First-principles data

BaSr3Nb4O12 [P4/mmm, #123] was studied in DFT (r2SCAN), where its bulk modulus equals 183 GPa.
Within DFT (r2SCAN), RuIrGe2 [Pmc21] is found to have a mean atomic volume of 14.9 Å³/atom.
Zr4N3 [C2/m, #12] was studied in DFT (r2SCAN), where its elastic stiffness constant C44 equals 118 GPa, its elastic stiffness constant C55 equals 102 GPa, its elastic stiffness constant C66 equals 112 GPa, its elastic stiffness constant C15 equals 18.2 GPa, its elastic stiffness constant C25 equals 6.6 GPa and its elastic stiffness constant C35 equals -0.7 GPa.
Within hybrid DFT (HSE06), KLi2NbSe4 [I-42m, #121] is found to have a theoretical lowest direct bandgap of 2.34 eV and a theoretical band gap including spin-orbit coupling of 2.29 eV.
Within hybrid DFT (HSE06), GaAlSe3 [Cmc21] is found to have a theoretical lowest direct bandgap of 2.74 eV and a theoretical band gap including spin-orbit coupling of 2.55 eV.
Within DFT (r2SCAN), AgIn4Sn [Fddd, #70] is found to have a mean atomic volume of 25.0 Å³/atom.
Within DFT (r2SCAN), Ni2In-type CaF2 [P63/mmc] is found to have a Bader volume averaged over Ca sites of 11.4 Å3 and a Bader volume averaged over F sites of 12.3 Å3.
Within DFT (r2SCAN), EuGa4 [I4/mmm] is found to have a per-atom electron population of the occupied Eu(5d) states of 1.6, an EF-referenced center of mass of the occupied Eu 5d partial DOS of -3.52 eV, a per-atom electron population of the occupied Eu(4f) states of 6.9, an EF-referenced center of mass of the occupied Eu 4f partial DOS of -0.51 eV, a per-atom electron population of the occupied Ga(4s) states of 1.0 and an EF-referenced center of mass of the occupied Ga 4s partial DOS of -6.89 eV.
K3Na2LiI6 [C2/m] was studied in r2SCAN+rVV10, where its absolute value of eQV_zz/h at the lithium nucleus equals 0.0083 MHz and its highest-frequency Li NQR line equals 0.0042 MHz.
Within DFT (r2SCAN), LaNiZn2Al [Imm2, #44] is found to have a per-atom electron population of the occupied Zn(3d) states of 9.9, an EF-referenced center of mass of the occupied Zn 3d partial DOS of -7.33 eV, a per-atom electron population of the occupied Al(3p) states of 2.8 and an EF-referenced center of mass of the occupied Al 3p partial DOS of -2.75 eV.
RbScGa2Cl6 [R3] was studied in hybrid DFT (HSE06), where its theoretical energy band gap equals 3.94 eV.
Within r2SCAN+rVV10, HfTeSe4 [C2/m] is found to have a hole eff. mass (5° from c) of 0.12 m₀, a hole effective mass along [010] of 0.34 m₀ and a hole eff. mass (5° from bc-plane normal) of 0.63 m₀.
YSc5Ir6 [Cmmm, #65] was studied in DFT (r2SCAN), where its per-atom electron population of the occupied Y(4d) states equals 2.3, its EF-referenced center of mass of the occupied Y 4d partial DOS equals -3.26 eV, its per-atom electron population of the occupied Sc(3d) states equals 1.8, its EF-referenced center of mass of the occupied Sc 3d partial DOS equals -2.99 eV, its per-atom electron population of the occupied Ir(5d) states equals 8.1 and its EF-referenced center of mass of the occupied Ir 5d partial DOS equals -3.04 eV.
Ti(H2PO4)(PO4) [P21/c] was studied in hybrid DFT (HSE06), where its theoretical energy band gap equals 4.62 eV.
Within DFT (r2SCAN), MnPd2Pt [P4/mmm, #123] is found to have a ΔHf of -0.42 eV per atom.
Within DFT (r2SCAN), HfCrMn [Pm, #6] is found to have a shortest Cr–Cr distance of 2.47 Å, a shortest Cr–Mn distance of 2.47 Å, a shortest Mn–Mn distance of 2.47 Å and a shortest Hf–Mn distance of 2.91 Å.